ordered Hf0.5Zr0.5O2 in Pc, Si atom occupying a Hf lattice site (Si_Hf), polar orthorhombic phase, Hf and Zr in alternate (001) planes, charge +1, spin 1/2, about C1 symmetry, nucleus: Zr with 7 O at 2.03 to 2.27 Å, 3.73 Å from the atom with the most spin by PBEsol on HSE06 geometries → e²qQ/h (⁹¹Zr) -28.7 MHz, Voronoi spin population of the atom 0.000 electrons
monoclinic ZrO2, missing Zr atom (V_Zr), charge -3, spin 1/2, about C1 symmetry, nucleus: Zr with 7 O at 1.96 to 2.32 Å, 4.68 Å from the atom with the most spin by HSE06 (remark: this charge is never the stable one) → e²qQ/h (⁹¹Zr) -40.2 MHz, asymmetry of the EFG tensor 0.10, Voronoi spin population of the atom 0.001 electrons
quartz (SiO2) in P3_221, Zr–vacancy complex (Zr_Si–V_O), charge +1, spin 1/2, about C1 symmetry, nucleus: Zr with 3 O at 1.89 Å, part of the defect, 3.03 Å from the atom with the most spin by PBEsol on HSE06 geometries (remark: this charge is never the stable one) → e²qQ/h (⁹¹Zr) -38.2 MHz, Voronoi spin population of the atom 0.280 electrons
Si-I, interstitial Zr (Zr_i), charge 0, spin 1, about C3v symmetry, nucleus: Zr with 10 Si at 2.48 to 2.83 Å, part of the defect and with the most spin by DD-PBE0 on HSE06 geometries (remark: not checked against measurements; the ground state is unsure; not fully relaxed) → e²qQ/h (⁹¹Zr) 9.10 MHz